With DFT (r2SCAN), we obtain for an O atom (neighbours Ga at 1.85 Å (which has 4 O), Zn at 1.88 Å (4 O), Ga at 1.92 Å (4 O)) in amorphous In-Ga-Zn-O (In:Ga:Zn = 1:3:2) (defect-free, quenched sample 8) (remark: not checked against measurements; a learned potential made the glass) an initial-state oxygen 1s core-electron binding energy minus its mean value in the film without defects of 0.20 eV.

With DFT (r2SCAN), we obtain for an O atom (bonded to 3 In and 1 Zn; 2.69 Å from the defect) at interstitial H (charge -1; as a hydroxyl; nearest metals In at 2.6 Å, In at 3.0 Å, In at 3.0 Å, In at 3.3 Å and In at 3.3 Å) in amorphous In-Zn oxide (In:Zn = 5:1) (remark: not checked against measurements; a learned potential made the glass; the structure isn't a minimum in HSE06; it may ionize in a larger cell; metals trap two of the electrons, and in HSE06 such forms are almost never as stable as charge +1; includes a lasting rearrangement of the glass; without the cell's charged background, about 0.2 eV higher per unit of positive charge; with the core hole its sign may differ) an initial-state oxygen 1s core-electron binding energy minus its mean value in the film without defects of 0.08 eV and an initial-state contribution to the O 1s binding energy shift, referenced to the same atom with no defect present of 0.20 eV.

With DFT (r2SCAN), we obtain for an O atom (bonded to 2 In and 2 Zn; 2.87 Å from the defect) at an O vacancy holding one H (charge -1; as H on metal; the missing O was bonded to 2 In and 2 Zn; nearest metals Zn at 1.8 Å, In at 2.3 Å, In at 2.4 Å, Zn at 2.7 Å and Zn at 3.6 Å) in a-In-Zn-O (cation ratio In:Zn = 1:5) (remark: not checked against measurements; a learned potential made the glass; it may ionize in a larger cell; metals trap two of the electrons, and in HSE06 such forms are almost never as stable as charge +1; without the cell's charged background, about 0.2 eV higher per unit of positive charge; with the core hole its sign may differ) an initial-state oxygen 1s core-electron binding energy minus its mean value in the film without defects of 0.49 eV and an initial-state contribution to the O 1s binding energy shift, referenced to the same atom with no defect present of -0.17 eV.

With DFT (r2SCAN), we obtain for an O atom (neighbours Ga at 1.86 Å (which has 4 O), In at 2.23 Å (5 O), In at 2.26 Å (6 O), In at 2.59 Å (6 O); 2.4 Å from the defect) at an O vacancy (charge +2; the missing O was bonded to 3 In and 1 Ga; nearest metals In at 1.9 Å, In at 2.2 Å, Ga at 2.4 Å, In at 2.6 Å and In at 3.3 Å) in amorphous In-Ga oxide (In:Ga = 3:1) (remark: not checked against measurements; a learned potential made the glass; without the cell's charged background, about 0.2 eV higher per unit of positive charge; with the core hole its sign may differ) an initial-state oxygen 1s core-electron binding energy minus its mean value in the film without defects of 0.87 eV and an initial-state contribution to the O 1s binding energy shift, referenced to the same atom with no defect present of 1.08 eV.

Calculations on an O atom (bonded to 4 In; 3.08 Å from the defect) at an O vacancy (charge +2; the missing O was bonded to 4 In; nearest metals In at 2.3 Å, In at 2.5 Å, In at 2.7 Å, In at 2.8 Å and Zn at 3.1 Å) in a-In-Zn-O (cation ratio In:Zn = 1:1) with DFT (r2SCAN) (remark: not checked against measurements; a learned potential made the glass; includes a lasting rearrangement of the glass; without the cell's charged background, about 0.2 eV higher per unit of positive charge; with the core hole its sign may differ) yield an initial-state oxygen 1s core-electron binding energy minus its mean value in the film without defects of 0.29 eV and an initial-state contribution to the O 1s binding energy shift, referenced to the same atom with no defect present of 0.16 eV.

With DFT (r2SCAN), we obtain for an O atom (bonded to 3 In and 1 Ga; 3.73 Å from the defect) at interstitial H (charge +1; as a hydroxyl; nearest metals In at 2.5 Å, In at 2.7 Å, Ga at 2.7 Å, In at 2.7 Å and In at 2.9 Å) in a-In-Ga-O (cation ratio In:Ga = 2:1) (remark: not checked against measurements; a learned potential made the glass; without the cell's charged background, about 0.2 eV higher per unit of positive charge; with the core hole its sign may differ) an initial-state oxygen 1s core-electron binding energy minus its mean value in the film without defects of 0.29 eV and an initial-state contribution to the O 1s binding energy shift, referenced to the same atom with no defect present of 0.08 eV.

Calculations on an O atom (bonded to 1 In, 1 Ga and 1 Zn; to 1 In and 2 Ga without the defect; 3.28 Å from the defect) at interstitial H (charge -1; as a hydroxyl; nearest metals Ga at 2.4 Å, Ga at 2.5 Å, In at 3.1 Å, Ga at 3.3 Å and Ga at 3.3 Å) in amorphous In-Ga-Zn oxide (In:Ga:Zn = 1:2:1) with DFT (r2SCAN) (remark: not checked against measurements; a learned potential made the glass; metals trap two of the electrons, and in HSE06 such forms are almost never as stable as charge +1; includes a lasting rearrangement of the glass; without the cell's charged background, about 0.2 eV higher per unit of positive charge; with the core hole its sign may differ) yield an initial-state oxygen 1s core-electron binding energy minus its mean value in the film without defects of -0.28 eV and an initial-state contribution to the O 1s binding energy shift, referenced to the same atom with no defect present of -0.64 eV.

Calculations on an O atom (bonded to 2 In and 2 Zn; 2.95 Å from the defect) at interstitial H (charge -1; as H on metal; nearest metals Zn at 1.7 Å, In at 1.9 Å, In at 2.7 Å, In at 3.1 Å and In at 3.2 Å) in a-In-Zn-O (cation ratio In:Zn = 2:1) with DFT (r2SCAN) (remark: not checked against measurements; a learned potential made the glass; usually not the lowest form at this charge; without the cell's charged background, about 0.2 eV higher per unit of positive charge; with the core hole its sign may differ) yield an initial-state oxygen 1s core-electron binding energy minus its mean value in the film without defects of -0.43 eV and an initial-state contribution to the O 1s binding energy shift, referenced to the same atom with no defect present of 0.14 eV.

Calculations on an O atom (bonded to 2 In and 1 Zn; to 3 In and 1 Zn without the defect; 3.63 Å from the defect) at interstitial H (charge -1; as a hydroxyl; nearest metals Zn at 2.5 Å, Zn at 2.6 Å, In at 2.7 Å, In at 2.8 Å and In at 3.1 Å) in amorphous In-Ga-Zn-O (In:Ga:Zn = 1:3:6) with DFT (r2SCAN) (remark: not checked against measurements; a learned potential made the glass; metals trap two of the electrons, and in HSE06 such forms are almost never as stable as charge +1; without the cell's charged background, about 0.2 eV higher per unit of positive charge; with the core hole its sign may differ) yield an initial-state oxygen 1s core-electron binding energy minus its mean value in the film without defects of -0.30 eV and an initial-state contribution to the O 1s binding energy shift, referenced to the same atom with no defect present of 0.03 eV.

Calculations on an O atom (bonded to 1 In and 2 Ga; 3.99 Å from the defect) (the higher in shift of 2 such) at interstitial H (charge +1; as a hydroxyl; nearest metals Ga at 2.4 Å, Ga at 2.6 Å, Ga at 2.7 Å, In at 2.8 Å and In at 2.9 Å) in a-In-Ga-O (cation ratio In:Ga = 1:5) with DFT (r2SCAN) (remark: not checked against measurements; a learned potential made the glass; without the cell's charged background, about 0.2 eV higher per unit of positive charge; with the core hole its sign may differ) yield an initial-state oxygen 1s core-electron binding energy minus its mean value in the film without defects of 0.38 eV and an initial-state contribution to the O 1s binding energy shift, referenced to the same atom with no defect present of 0.01 eV.

Calculations on an O atom (bonded to 2 Ga and 1 Zn; 3.94 Å from the defect) at interstitial H (charge -1; as a hydroxyl; nearest metals Ga at 2.4 Å, Ga at 2.5 Å, Ga at 2.5 Å, Ga at 2.7 Å and Ga at 2.9 Å) in a-Ga-Zn-O (cation ratio Ga:Zn = 5:1) with DFT (r2SCAN) (remark: not checked against measurements; a learned potential made the glass; metals trap two of the electrons; includes a lasting rearrangement of the glass; without the cell's charged background, about 0.2 eV higher per unit of positive charge; with the core hole its sign may differ) yield an initial-state oxygen 1s core-electron binding energy minus its mean value in the film without defects of -0.38 eV and an initial-state contribution to the O 1s binding energy shift, referenced to the same atom with no defect present of -0.09 eV.

Calculations on an O atom (bonded to 1 In, 1 Ga and 1 Zn; 3.42 Å from the defect) at interstitial H (charge -1; as H on metal; nearest metals In at 1.8 Å, Zn at 2.2 Å, In at 2.8 Å, In at 3.2 Å and In at 3.2 Å) in amorphous In-Ga-Zn-O (In:Ga:Zn = 10:1:1) with DFT (r2SCAN) (remark: not checked against measurements; a learned potential made the glass; usually not the lowest form at this charge; includes a lasting rearrangement of the glass; without the cell's charged background, about 0.2 eV higher per unit of positive charge; with the core hole its sign may differ) yield an initial-state oxygen 1s core-electron binding energy minus its mean value in the film without defects of -0.60 eV and an initial-state contribution to the O 1s binding energy shift, referenced to the same atom with no defect present of 0.05 eV.

With DFT (r2SCAN), we obtain for an O atom (bonded to 3 Ga; 2.77 Å from the defect) (the higher in shift of 2 such) at interstitial H (charge -1; as H on metal; nearest metals Ga at 1.6 Å, Ga at 2.5 Å, Ga at 3.0 Å, Ga at 3.2 Å and Ga at 3.3 Å) in amorphous Ga2O3 (remark: not checked against measurements; a learned potential made the glass; usually not the lowest form at this charge; includes a lasting rearrangement of the glass; without the cell's charged background, about 0.2 eV higher per unit of positive charge; with the core hole its sign may differ) an initial-state oxygen 1s core-electron binding energy minus its mean value in the film without defects of 0.97 eV and an initial-state contribution to the O 1s binding energy shift, referenced to the same atom with no defect present of 0.51 eV.

Calculations on an O atom (bonded to 1 Ga and 2 Zn; 2.93 Å from the defect) at an O vacancy with one H 2.2 Å away (charge -1; as H on metal; the missing O was bonded to 1 Ga and 2 Zn; the metals nearest to the vacant site are In at 1.6 Å, In at 1.8 Å, Ga at 2.5 Å, Zn at 2.6 Å and Zn at 3.2 Å) in amorphous In-Ga-Zn-O (In:Ga:Zn = 2:1:3) with DFT (r2SCAN) (remark: not checked against measurements; a learned potential made the glass; the structure isn't a minimum in HSE06; metals trap two of the electrons, and in HSE06 such forms are almost never as stable as charge +1; includes a lasting rearrangement of the glass; without the cell's charged background, about 0.2 eV higher per unit of positive charge; with the core hole its sign may differ) yield an initial-state oxygen 1s core-electron binding energy minus its mean value in the film without defects of 0.02 eV and an initial-state contribution to the O 1s binding energy shift, referenced to the same atom with no defect present of -0.04 eV.

Calculations on an O atom (bonded to 1 Ga and 3 Zn; 2.79 Å from the defect) at an O vacancy (charge +2; the missing O was bonded to 2 Ga and 1 Zn; nearest metals Zn at 2.3 Å, Ga at 2.9 Å, Ga at 2.9 Å, Zn at 3.0 Å and Zn at 3.2 Å) in a-Ga-Zn-O (cation ratio Ga:Zn = 1:5) with DFT (r2SCAN) (remark: not checked against measurements; a learned potential made the glass; includes a lasting rearrangement of the glass; without the cell's charged background, about 0.2 eV higher per unit of positive charge; with the core hole its sign may differ) yield an initial-state oxygen 1s core-electron binding energy minus its mean value in the film without defects of 0.78 eV and an initial-state contribution to the O 1s binding energy shift, referenced to the same atom with no defect present of 0.35 eV.

Calculations on an O atom (bonded to 1 In, 2 Ga and 1 Zn; 3.33 Å from the defect) at an O vacancy with one H 4.2 Å away (charge -1; as H on metal; the missing O was bonded to 2 In, 1 Ga and 1 Zn; the metals nearest to the vacant site are In at 1.6 Å, In at 2.0 Å, Zn at 2.2 Å, Ga at 3.3 Å and Ga at 3.4 Å) in amorphous InGaZnO₄ (a-InGaZnO₄) with DFT (r2SCAN) (remark: not checked against measurements; a learned potential made the glass; metals trap two of the electrons, and in HSE06 such forms are almost never as stable as charge +1; without the cell's charged background, about 0.2 eV higher per unit of positive charge; with the core hole its sign may differ) yield an initial-state oxygen 1s core-electron binding energy minus its mean value in the film without defects of 0.10 eV and an initial-state contribution to the O 1s binding energy shift, referenced to the same atom with no defect present of -0.30 eV.

Calculations on an O atom (bonded to 3 In and 1 Zn; 3.49 Å from the defect) at an O vacancy (charge +2; the missing O was bonded to 1 In and 2 Ga; nearest metals Ga at 1.8 Å, In at 2.4 Å, Ga at 2.7 Å, Ga at 3.2 Å and In at 3.6 Å) in amorphous In-Ga-Zn-O (In:Ga:Zn = 1:1:2) with DFT (r2SCAN) (remark: not checked against measurements; a learned potential made the glass; without the cell's charged background, about 0.2 eV higher per unit of positive charge; with the core hole its sign may differ) yield an initial-state oxygen 1s core-electron binding energy minus its mean value in the film without defects of -0.24 eV and an initial-state contribution to the O 1s binding energy shift, referenced to the same atom with no defect present of 0.11 eV.

With DFT (r2SCAN), we obtain for an O atom (bonded to 1 In and 2 Zn; 3.81 Å from the defect) at interstitial H (charge +1; as a hydroxyl; nearest metals Ga at 2.4 Å, In at 2.6 Å, Zn at 2.9 Å, In at 3.1 Å and In at 3.2 Å) in amorphous In-Ga-Zn oxide (In:Ga:Zn = 5:1:6) (remark: not checked against measurements; a learned potential made the glass; without the cell's charged background, about 0.2 eV higher per unit of positive charge; with the core hole its sign may differ) an initial-state oxygen 1s core-electron binding energy minus its mean value in the film without defects of -0.12 eV and an initial-state contribution to the O 1s binding energy shift, referenced to the same atom with no defect present of 0.01 eV.

With DFT (r2SCAN), we obtain for an O atom (neighbours Ga at 1.86 Å (which has 4 O), Ga at 1.95 Å (4 O), In at 2.06 Å (6 O); 2.61 Å from the defect) at an O vacancy holding two H (charge 0; as two H on metals; the missing O was bonded to 2 In and 1 Ga; nearest metals Ga at 1.7 Å, In at 2.2 Å, In at 2.2 Å, In at 3.6 Å and Ga at 3.7 Å) in a-In-Ga-O (cation ratio In:Ga = 1:1) (remark: not checked against measurements; a learned potential made the glass; with the core hole its sign may differ) an initial-state oxygen 1s core-electron binding energy minus its mean value in the film without defects of -0.30 eV and an initial-state contribution to the O 1s binding energy shift, referenced to the same atom with no defect present of -0.32 eV.

Calculations on an O atom (bonded to 3 Ga; to 2 Ga and 1 Zn without the defect; 3.12 Å from the defect) at an O vacancy (charge +2; the missing O was bonded to 2 Ga and 1 Zn; nearest metals Ga at 2.3 Å, Ga at 2.5 Å, Ga at 2.6 Å, Zn at 3.1 Å and Ga at 3.4 Å) in amorphous Ga-Zn oxide (Ga:Zn = 2:1) with DFT (r2SCAN) (remark: not checked against measurements; a learned potential made the glass; without the cell's charged background, about 0.2 eV higher per unit of positive charge; with the core hole its sign may differ) yield an initial-state oxygen 1s core-electron binding energy minus its mean value in the film without defects of -0.18 eV and an initial-state contribution to the O 1s binding energy shift, referenced to the same atom with no defect present of 0.11 eV.

Calculations on an O atom (bonded to 1 Ga and 3 Zn; 2.64 Å from the defect) at an O vacancy holding one H (charge +1; as H on metal; the missing O was bonded to 2 In and 2 Zn; nearest metals Zn at 1.9 Å, Zn at 2.0 Å, In at 2.2 Å, In at 2.4 Å and Ga at 3.3 Å) in amorphous In-Ga-Zn-O (In:Ga:Zn = 5:1:3) with DFT (r2SCAN) (remark: not checked against measurements; a learned potential made the glass; without the cell's charged background, about 0.2 eV higher per unit of positive charge; with the core hole its sign may differ) yield an initial-state oxygen 1s core-electron binding energy minus its mean value in the film without defects of 0.37 eV and an initial-state contribution to the O 1s binding energy shift, referenced to the same atom with no defect present of -0.26 eV.

With DFT (r2SCAN), we obtain for an O atom (bonded to 2 In and 1 Ga; 3.38 Å from the defect) at an O vacancy (charge +2; the missing O was bonded to 2 In and 2 Ga; nearest metals In at 2.0 Å, Ga at 2.3 Å, Ga at 2.4 Å, In at 2.5 Å and In at 3.5 Å) in amorphous In-Ga oxide (In:Ga = 1:2) (remark: not checked against measurements; a learned potential made the glass; without the cell's charged background, about 0.2 eV higher per unit of positive charge; with the core hole its sign may differ) an initial-state oxygen 1s core-electron binding energy minus its mean value in the film without defects of -0.42 eV and an initial-state contribution to the O 1s binding energy shift, referenced to the same atom with no defect present of -0.02 eV.

With DFT (r2SCAN), we obtain for an O atom (bonded to 3 In and 1 Zn; 2.70 Å from the defect) at interstitial H (charge -1; as H on metal; nearest metals Zn at 1.8 Å, In at 2.0 Å, In at 2.1 Å, Zn at 2.9 Å and Zn at 2.9 Å) in amorphous In-Zn oxide (In:Zn = 1:2) (remark: not checked against measurements; a learned potential made the glass; usually not the lowest form at this charge; includes a lasting rearrangement of the glass; without the cell's charged background, about 0.2 eV higher per unit of positive charge; with the core hole its sign may differ) an initial-state oxygen 1s core-electron binding energy minus its mean value in the film without defects of -0.32 eV and an initial-state contribution to the O 1s binding energy shift, referenced to the same atom with no defect present of 0.09 eV.

Calculations on an O atom (neighbours Zn at 1.87 Å (which has 4 O), Zn at 1.92 Å (4 O), Zn at 1.96 Å (4 O); 3.88 Å from the defect) at an O vacancy holding one H (charge -1; as H on metal; the missing O was bonded to 1 In and 3 Zn; nearest metals In at 1.5 Å, Zn at 1.8 Å, Zn at 1.9 Å, Zn at 2.2 Å and In at 3.3 Å) in a-In-Zn-O (cation ratio In:Zn = 1:3) with DFT (r2SCAN) (remark: not checked against measurements; a learned potential made the glass; it may ionize in a larger cell; metals trap two of the electrons, and in HSE06 such forms are almost never as stable as charge +1; without the cell's charged background, about 0.2 eV higher per unit of positive charge; with the core hole its sign may differ) yield an initial-state oxygen 1s core-electron binding energy minus its mean value in the film without defects of -0.78 eV and an initial-state contribution to the O 1s binding energy shift, referenced to the same atom with no defect present of -0.76 eV.